DFT results

Within HSE06 on r2SCAN geometries, an In atom (neighbours O at 2.09, 2.13, 2.14, 2.15 and 2.24 Å; nearest metal Ga at 2.98 Å; 2.21 Å from the defect) at an O vacancy (charge +1; the missing O was bonded to 1 In and 2 Ga; nearest metals Ga at 1.7 Å, Ga at 2.2 Å, In at 2.2 Å, In at 3.2 Å and Ga at 3.2 Å) in amorphous In-Ga oxide (In:Ga = 3:1) (remark: a learned potential made the glass; this form is never the stable one in HSE06) is found to have a site-projected s spin magnetisation (PAW sphere) of 0.013 electrons, a l = 1 projected spin population in the atom's PAW augmentation sphere of 0.022 electrons and a spin-up minus spin-down d occupation in the atom's PAW sphere of 0.016 electrons.

Within HSE06 + Boltzmann transport with a constant mean free path, Pd5TlP in P4/mmm, No. 123 (at the r2SCAN equilibrium geometry) (remark: not checked against measurements) is found to have an orbital magnetoresistance with the field perpendicular to the current (three-axis average, field × mean free path = 100 T nm) of 1.0 %, an orbital magnetoresistance with the field perpendicular to the current (three-axis average, field × mean free path = 1000 T nm) of 37 %, an orbital LMR at B × MFP = 100 T nm (mean of three axes) of 0.27 % and an orbital LMR at B × MFP = 1000 T nm (mean of three axes) of 9.4 %.

An N atom (in H4NSi; bonded to 2 H and Si; accepting an H bond from O) of the adsorbed product of the step O-SiH2(NEt2)* + NH3 → O-SiH2(NH2)* + HNEt2 (earlier: SiH2(NEt2)2 binds at O-H and loses NEt2 as HNEt2) on α-cristobalite SiO2(101) with 4.9 Q³ silanols/nm² (surface concentration Γ = 0.61 nm⁻²) was studied in PBEsol ΔSCF on r2SCAN+rVV10 geometries (remark: not checked against measurements; the product may have lower forms), where its ΔE_B(N 1s) relative to N bound to 3 H in NH3(g) equals -0.61 eV.

The complex formed by a zinc substitutional and a zinc substitutional (Zn_Si–Zn_Si) in diamond cubic silicon (charge +1, spin 1/2, about C2h symmetry, nucleus: Si with 4 Si at 2.35 to 2.36 Å, 5.9 Å from the atom with the most spin, mean of 4 alike) was studied in DD-PBE0 on HSE06 geometries (remark: probably depends on the cell's size; sensitive to the k-mesh), where its local spin population from Voronoi analysis equals 0.007 electrons.

Within rev-vdW-DF2//r2SCAN+rVV10, the etch step *Hf + *OH + HF(g) + HF(g) → *Hf-F + HF(g) + H2O(g) (HF turning OH into H2O, with a second HF as the proton's relay) on hydroxylated monoclinic HfO2(-111), with 2.3 terminal OH, 2.3 bridging OH and 2.3 H2O per nm² (1.31 nm² cell) (remark: not checked against measurements; the product is barely a minimum) is found to have a ΔE_rxn (separated reactants → adsorbed products, before desorption) of -2.16 eV.

Within r2SCAN+rVV10, one CH4 molecule on free-standing graphene with a ten-atom hole (two fused rings) whose 8 rim atoms each carry one H is found to have a change in zero-point energy on going from the free gas to the transition state for passing through of 0.063 eV.

Within harmonic transition-state theory on RPBE//rev-vdW-DF2, NH2CH2CH2NH* → NH2CH2CH2N* + H* on Al/Ni-terminated NiAl(110) is found to have a log10 of the forward rate coefficient in s⁻¹ at 200 °C of 3.8, a log10 of the forward rate coefficient in s⁻¹ at 300 °C of 5.5, a log10 of the forward rate coefficient in s⁻¹ at 400 °C of 6.7 and a log10 of the reverse rate coefficient in s⁻¹ per surface site at 300 °C, for unit coverages of the reacting species of 3.6.

Within ωB97M-V//ωB97X-D3(BJ), the gas-phase dissociative electron attachment e⁻ + SnCpMe3 → SnCpMe2 + CH3⁻ (remark: not checked against measurements) is found to have a thermodynamic threshold energy at 0 K of 2.87 eV.

Within r2SCAN-D4//ωB97X-D3(BJ), an intermediate of the gas-phase ligand exchange Ru(Me-amd)2(CO)2 + AlH3 → RuH(Me-amd)(CO)2 + AlH2(Me-amd) (singlet, with both the old and the new bonds; Me-amd: N,N'-dimethylacetamidinate) (remark: not checked against measurements) is found to have a H − H(separated reactants) at 298 K of -217.0 kJ mol⁻¹.

Within ωB97M-V//r2SCAN+rVV10, the etch step (*N)2(*NH)Si(NH2) + HF(g) + NH3(g) → (*N)2SiF(NH2)···*NH2 + NH3(g) (HF adding across the Si-N back bond (to *NH), with NH3 as the proton's relay) on β-Si3N4(0001) surface with 6.0 NH2 and 6.0 NH groups per nm² (lateral cell area of 1.50 nm²) (remark: not checked against measurements) is found to have an initial-state coadsorption energy E_coads for both molecules (negative values indicate binding) of -1.11 eV, a ΔE_rxn (separated reactants → separated products) of 0.33 eV, a ΔE_rxn (separated reactants → adsorbed products, before desorption) of 0.02 eV and a reaction energy of the product desorption step of 0.30 eV.

The reaction Hf(NMe2)4 → Hf(NMe2)3* + NMe2* (Hf(NMe2)4 = tetrakis(dimethylamido)hafnium) at a full inhibitor layer of benzotriazole (bound by benzotriazole → C6H4N3* + ½ H2; 4.7 per nm²), less one molecule per cell, on clean Cu(111) (1.48 nm² surface unit cell, gas-phase pressure of 10 Pa) was studied in transition-state theory on optB88-vdW//r2SCAN+rVV10 (remark: not checked against measurements; from a constrained structure, not a true saddle; the final products' energy is unknown; the inhibitors move aside, over an unknown barrier; with estimated vibrations), where its log10(net TOF / s⁻¹) at 150 °C, without competing reactions equals -30.9, its log10(net TOF / s⁻¹) at 250 °C, without competing reactions equals -26.1 and its log10(net TOF / s⁻¹) at 350 °C, without competing reactions equals -22.7.

Within optB88-vdW on rev-vdW-DF2 geometries, an ordered monolayer of the phosphonic acid C4H11O3P (R-PO(OH)2 → RPO3* + H2, R = butyl) on bare W(110) (4.04 molecules per nm², 2 per cell) (remark: not checked against measurements; noisy by about 0.05 eV) is found to have a substrate workfunction (WF) before SAM deposition of 5.07 eV.